Calculated properties

LaZrPt [P4/nmm, tetragonal]
functional: DFT (r2SCAN)
net moment: 0.00 μB per atom

tau-MnAl
functional: DFT (r2SCAN)
net moment: 0.00 μB per atom

MgCuSn [P4/nmm, tetragonal]
functional: DFT (r2SCAN)
net moment: 0.00 μB per atom

KCuO<sub>2</sub> [Cmcm, orthorhombic]
functional: r²SCAN+rVV10
net moment: 0.00 μB per atom